| Crystal | Space group | Case | Functional | Remark | Result |
|---|---|---|---|---|---|
| Mn2Fe3Co4Pd9 | P4/mmm | - | DFT (r2SCAN) | - | calculated band gap 0.00 eV |
| Mo15S19 | P63/m | - | DFT (r2SCAN) | the magnetic order is undecided | largest atomic moment 0.07 μB; magnetisation 0.01 T; size of the spin polarisation at Fermi level 17 %; lead of parallel spins over the best other order 1 meV per magnetic atom |
| LiTl5Sr9O12 | P31m | - | r2SCAN+rVV10 | - | volume 18.6 Å³ per atom |
| V2Ga5 | P4/mbm | (401) surface | DFT (r2SCAN) | - | work function 4.57 eV |
| Cs2Ge2SiO7 (110) | Pmn21 | - | r2SCAN+rVV10 | - | surface energy 0.79 J/m² |
| PbGeClF3 | P213 | - | hybrid DFT (HSE06) | - | calculated band gap 5.16 eV |
| SmFe2Si2 | I4/mmm | no spin | DFT (r2SCAN) | - | formation energy -0.47 eV per atom |
| Mn5CdSb3 | P4/nmm | - | r2SCAN, with faces that a learned potential relaxed and DFT didn't | - | formation energy of a 5 nm particle, from slabs that a learned potential relaxed and DFT didn't -0.005 eV per atom |